* TS1 of aqueous Si-Si oxidation by H2O2 in the Si cluster model Si(SiH3)F2-SiH3, 1 further explicit water, etchant at 1 mol/L, multistep oxidation; at this point: Si-O forms: B3LYP-D4/C-PCM Si(central)–Si(leaving) bond length 2.367 Å, magnitude of the unstable-mode frequency 72 cm^-1, length of the forming Si–O bond 1.968 Å, forming bond–leaving group bond angle 143 deg
* intermediate in the aqueous oxidation of the Si-Si bond of SiF3-Si(SiH3)2GeH3 (a cluster model of SiGe) by peracetic acid, 3 further explicit waters, etchant at 1 mol/L, multistep oxidation; at this point: adduct: B3LYP-D4/C-PCM Si(central)–Si(leaving) bond length 2.362 Å, new-bond length d(Si–O) 1.777 Å, angle between the newly bound group and the leaving group at the reaction center 84 deg